Fe₂Ni₃Pt₃ (space group P4mm) by PBEsol → formation energy from the elements -0.14 eV atom⁻¹
CuIn (space group R3̄m) by PBEsol (remark: doubtful) → average electron speed at the Fermi level 11.14 10⁵ m/s
Hf₃N₄V (space group R3̄m), at 1.5 GPa by r2SCAN → atomic volume 10.9 Å^3/atom
YScIn2N4 (space group Cm), -1% biaxial strain in the (100) plane by PBEsol → calculated Eg^dir 1.272 eV
GaIn₃N₄ (space group Cm) by PET-MAD-S 1.6 (machine-learned potential) → atomic volume 14.5 Å^3/atom
Bi2OTe2 (space group P4/nmm), on the lattice of Bi2OSe2 by HSE06@PBE → calculated bandgap 0.56 eV
scandium niobate (space group Cmmm) by PBE → CBM effective mass 0.87 m0
Al₆Ga (space group C2/m) by PET-OMat-S (machine-learned potential) → formation energy from the elements 0.01 eV atom⁻¹
AlN₂Y (space group P4/mmm) by PBEsol → calculated bandgap 0.50 eV
NbSe₄W (space group P6̄m2) by PBE+D3(BJ) → formation energy from the elements -0.69 eV atom⁻¹
GaIn₃P₄ (space group P4̄3m) by PBE → lowest zone-centre optic mode frequency (negative when imaginary) 65.94 cm^-1
scandium aluminate (space group Cm), -1.6% strain applied along the [100] axis by r2SCAN (remark: doubtful) → CBM effective mass 1.69 m0
S₇SeV₄ (space group R3m) by PBEsol → net magnetization 0.22 μB/atom
ScY (space group P6̄m2) by PBE → N(E) within ~0.2 eV of EF 1.900 states/eV per atom, average electron speed at the Fermi level 2.603 10⁵ m/s
AsCrO₄Pd (space group C2/c) by r2SCAN → net magnetization 0.00 μB/atom
Ga₄InN₅ (space group R3m) by SevenNet-0 (machine-learned potential) → incompressibility 164 GPa